Calculated properties

Formula, Symmetry, Theory, Result, experiment
MgCoO2, P4/mmm, r2SCAN+U, density 5.05 g/cm3; E_compound − E_competing phases -3 meV/atom, -
SiS2-type beryllium bromide, -, r2SCAN+rVV10, density 3.57 g/cm3; E_compound − E_competing phases -1137 meV/atom; E_coh 3.42 eV atom⁻¹, "density 3.465 g/cm³ (orthorhombic, 298 K), cohesive energy 220.1 kcal/mol"
monoclinic IrNiK2O6, "C2/m, No. 12", r2SCAN+U, density 4.82 g/cm3; E_compound − E_competing phases 61 meV/atom, -
NaBiGa2O6, R3, r2SCAN meta-GGA, density 6.88 g/cm3; E_compound − E_competing phases 85 meV/atom; E_coh 4.21 eV atom⁻¹, -
rhombohedral NdRbTe2, "R-3m, No. 166", DFT (PBE), density 5.01 g/cm3; E_compound − E_competing phases -118 meV/atom, -
tetragonal BeCo2SrSi, "P4/nmm, No. 129", r2SCAN meta-GGA, density 5.00 g/cm3; E_coh 3.98 eV atom⁻¹; density of states at the Fermi level 0.375 per eV per atom, -
brunogeierite (iron orthogermanate), -, r2SCAN+U, density 5.49 g/cm3; E_compound − E_competing phases -42 meV/atom, "density 5.51 g/cm³ (spinel, calculated from cell)"
TiMn6Ga2Ge4, P6/mmm, DFT (PBE), density 7.35 g/cm3; E_compound − E_competing phases 18 meV/atom; E_coh 3.97 eV atom⁻¹; density of states at the Fermi level 0.50 per eV per atom, -
rhombohedral Ta2Ba3O8, "R-3m, No. 166", r2SCAN meta-GGA, density 6.59 g/cm3; E_compound − E_competing phases 51 meV/atom; E_coh 6.68 eV atom⁻¹, -
trigonal CdIBr, "P3m1, No. 156", DFT (PBE), density 4.62 g/cm3; E_compound − E_competing phases 26 meV/atom; E_coh 1.87 eV atom⁻¹, -
YMg2Rh4Bi, P4/mmm, r2SCAN meta-GGA, density 9.38 g/cm3; E_coh 4.53 eV atom⁻¹; density of states at the Fermi level 0.25 per eV per atom, -
trigonal Sn4LiS8, "P-3m1, No. 164", r2SCAN meta-GGA, density 4.00 g/cm3; E_compound − E_competing phases 45 meV/atom; E_coh 3.52 eV atom⁻¹; density of states at the Fermi level 0.25 per eV per atom, -